Simulation summary

monoclinic Cu₂BeSiSe₂S₂ (Pc) by a search for surface states (r2SCAN) => calculated semilocal surface band gap 2.08 eV